formula	symmetry	case	theory	remark	result
SbGa5As6	P31m, #157	-	GFN1-xTB (tight binding)	without LO-TO splitting	highest Γ-point phonon frequency 240 cm-1
PdNiSi2	P2_1/m, #11	in the PdNiGe2 lattice	DFT (PBE)	-	electronic DOS in a window of about ±0.2 eV centered on the Fermi energy 0.366 states/eV per atom
Fe2Co3Pt3	P-4m2, #115	under biaxial strain of +0.8% in the (001) plane	AM05	-	mean atomic volume 13 Å3/atom
CrPCl	P-6m2, #187	P = 4 GPa	rev-vdW-DF2	-	total magnetic moment per atom 0.8 μB/atom
AgF2	-	sheet	DFT (PBE)	-	electronic DOS in a window of about ±0.4 eV centered on the Fermi energy 0.635 states/eV per atom
Pr3CdC	Pm-3m, #221	-	DFT (r2SCAN)	-	formation energy from the elements -0.3 eV atom⁻¹
Mn2CoNi	Pmmm	+2% biaxial strain in the (001) plane, other dimensions held	DFT (PBEsol)	doubtful	distance from manganese to the furthest atom in its first coordination sphere 2.520 Å
Li3Ru3PdO8	R-3m, #166	-	DFT (PBEsol)	-	computed energy gap 0.0 eV